Calculated properties

Q: What does r²SCAN+rVV10//rev-vdW-DF2 give for the reaction SiCl2(CH3)2* → SiCl(CH3)2* + Cl* on Ru(0001) (remark: the same calculation in rev-vdW-DF2 missed its lab check)?
A: The barrier height from the adsorbed reactant to the transition state is 0.68 eV and the apparent activation barrier, referenced to the gas-phase reactant is -0.24 eV.

Task: estimate the PBE0-D3(BJ) on r²SCAN+rVV10 geometries result for the reaction Si-C + H2O → Si-OH + H-C of one molecule with one Si-C bond in a-SiCN:H with 21 at.% H (modeled as Si46N32C26H28) (attack at the Si of one SiN2C2 unit, 1.91 Å bond picked for low final-state energy, leaving C attached to 1 H and 3 Si at 84°, 114° and 122° to this bond) (remark: not checked against measurements; the glass is a bond-switching model; this glass's gap and easiest reactions may be those of defects).
Answer: pre-reactive complex energy relative to the separated reactants (free molecule and empty glass) -0.64 eV

Q: What does r²SCAN+rVV10 give for the SiH2Cl2 adsorption complex on clean W(110) (coverage 0.88 per nm², reacted: split into SiH2 (on W) and 2 × Cl (on W), 2 Si-Cl bonds opened) (remark: this method missed its lab check; other products may be lower)?
A: The adsorption energy of the reacted state relative to the gas-phase molecule (negative if exothermic) is -4.76 eV.

Task: estimate the r²SCAN+rVV10 result for NH3 adsorbed on hydroxylated bixbyite Y2O3(111), with 3.1 bridging OH per nm² (coverage 0.52 per nm², intact) (remark: a bond of the surface opens).
Answer: surface deformation energy 0.23 eV, deformation energy of the adsorbate 0.02 eV, interaction energy between the deformed adsorbate and the deformed surface -1.10 eV, E_ads,nl (nonlocal dispersion part of the adsorption energy) -0.11 eV, change in vibrational zero-point energy (ZPE) due to adsorption 0.09 eV and highest harmonic vibrational frequency of the adsorbate 3591 1/cm

Task: estimate the harmonic transition-state theory on RPBE//rev-vdW-DF2 result for Nb(CH3)3Cl2(a) → Nb(CH3)2Cl2(a) + CH3(a) at the Si-terminated NbSi2(10-12) surface (remark: the reactant is unbound in this method, so this means little).
Answer: log10 of the rate constant of the forward reaction in s⁻¹ at 200 °C 11.6, log10 of the rate constant of the forward reaction in s⁻¹ at 300 °C 11.9 and log10 of the rate constant of the forward reaction in s⁻¹ at 400 °C 12.1

Task: estimate the rev-vdW-DF2 result for an ordered monolayer of the phosphonic acid C11H25O3P (R-PO(OH)2 → RPO3H* + H*, R = undecyl, H* on a surface anion) on bare monoclinic HfO2(-111) (2.29 molecules per nm², 1 per cell) (remark: this kind of calculation missed its lab check; such tilts were far too large; protons moved, so the layer isn't quite the equation's product).
Answer: chain tilt with respect to the substrate normal 67 degrees

Task: estimate the HSE06 hybrid DFT result for Pca2₁ ZrO2 with 12.5% Dy on cation sites, compensated by vacancies on 3.12% of O sites (zero external stress, one Zr28Dy4O62 SQS supercell, one domain, index 1 for the long axis and 3 for the polar axis, pointing along P relative to fluorite) (remark: not checked against measurements; a more distorted form of the stress-free polar phase is lower).
Answer: piezoelectric constant e33 -0.79 C/m², piezoelectric constant e31 -0.75 C/m², piezoelectric constant e32 -1.11 C/m², piezoelectric constant e15 -0.05 C/m² and piezoelectric constant e24 0.70 C/m²

Task: estimate the HSE06 ΔSCF on r²SCAN+rVV10 geometries result for a Cl atom (in BCl2; bonded to B, and to Al of the surface; one of 2 alike) of reacted BCl3 (split into BCl2 (on Al and O) and Cl (on Al)) on clean (0001) face of Al2O3 in the alpha phase (at a coverage of 0.73/nm²) (remark: its lab check passed, but had no case like this; other products may be lower).
Answer: Cl 2p3/2 binding energy (referenced to the vacuum level of the adsorbate-free surface, calibrated to one measured line) 204.89 eV

Task: estimate the rev-vdW-DF2 result for adsorbed MoOCl2 on Mo(321) (remark: this method missed its lab check on binding energies; some starts fell apart, so it may be short-lived).
Answer: G_ads (harmonic), 10 Pa, 200 °C -4.82 eV, G_ads (harmonic), 10 Pa, 300 °C -4.51 eV and G_ads (harmonic), 10 Pa, 400 °C -4.21 eV

Q: What does r2SCAN meta-GGA give for an O atom (bonded to 3 In and 1 Ga; to 2 In and 1 Ga without the defect; 3.28 Å from the defect) at interstitial H (charge -1; as a hydroxyl; nearest metals Ga at 2.4 Å, In at 2.5 Å, In at 2.7 Å, In at 2.9 Å and In at 3.1 Å) in InGaZnO4 in the amorphous phase (remark: such values missed their lab check; a learned potential made the glass; metals trap two of the electrons, and in HSE06 such forms are almost never as stable as charge +1; includes a lasting rearrangement of the glass)?
A: The electric quadrupole coupling constant C_Q of the O-17 nucleus is -2.38 MHz and the η (EFG) is 0.64.

Task: estimate the r2SCAN meta-GGA result for the O self-interstitial in β-gallia (space group C2/m, No. 12) (lowest-energy structure taken separately for each charge) (remark: not checked against measurements).
Answer: P_min (q = -2, E_F at VBM), lowest principal value of the elastic dipole tensor P_ij (P > 0 for expansion) -1.8 eV, intermediate principal value of the elastic dipole tensor (positive = expansive) for charge state -2, Fermi level at the VBM 16.9 eV and P_1 in the -2 charge state for E_F = E_v (elastic dipole principal values ordered P_1 ≥ P_2 ≥ P_3, positive for dilatation of the crystal) 23.7 eV

Task: estimate the r2SCAN meta-GGA result for Ag segregated at the Σ5 (310)[001] symmetric tilt grain boundary in fcc Rh (substitutional at a Rh site 2.9 Å from the GB plane, one solute per 0.91 nm²) (remark: this method missed its lab check).
Answer: energy change on moving the solute from a substitutional site in bulk Rh to the segregation site -0.12 eV

Task: estimate the PBE0-D3(BJ)//ωB97X-D3(BJ) result for the gas-phase dissociative electron attachment e⁻ + VCl3(NCO) → VCl3 + NCO⁻ (remark: not checked against measurements).
Answer: thermochemical threshold at 0 K -0.20 eV

Task: estimate the PBEsol ΔSCF on r²SCAN+rVV10 geometries result for a surface Si atom (bonded to 4 Ni and Si, and to Cl of the adsorbate; 0.1 Å above the adsorbate-free surface's top heavy atom) beside reacted SiCl4 (split into Cl3Si (on Ni and Si) and Cl (on Si)) on pristine NiSi(010) in the Pnma setting with b as the smallest lattice parameter (at a coverage of 0.89/nm²) (remark: its lab check passed, but had no case like this; the thin slab distorts; the surface is metastable, as it has a lower form; other products may be lower).
Answer: Si 2p3/2 binding energy (referenced to the Fermi level, calibrated to one measured line) 100.00 eV and Si 2p3/2 binding energy shift relative to the substrate peak 0.23 eV

Q: What does r²SCAN+rVV10 give for the reaction Hf(NMe2)4 → C8H23HfN4* + H* (by C-H scission; Hf(NMe2)4 = tetrakis(dimethylamido)hafnium) at a full inhibitor layer of 3-hexyne (bound by hexyne → C6H9* + ½ H2; 3.4 per nm²) on bare Co(0001) (1.47 nm² cell)?
A: The partial charge of the reacting Co atom at the transition state from Bader analysis is 0.05 e, the partial charge of the reacting C atom at the transition state from Bader analysis is 0.51 e and the partial charge of the reacting H atom at the transition state from Bader analysis is -0.23 e.

Task: estimate the harmonic transition-state theory on optB88-vdW//rev-vdW-DF2 result for H atom transfer from adsorbed CH2OH to the Si-terminated TaSi2(10-12) surface, leaving HCHO* (remark: the same calculation in rev-vdW-DF2 missed its lab check on barriers).
Answer: log10 of the rate constant of the forward reaction in s⁻¹ at 200 °C 6.4, log10 of the rate constant of the forward reaction in s⁻¹ at 300 °C 7.6 and log10 of the rate constant of the forward reaction in s⁻¹ at 400 °C 8.4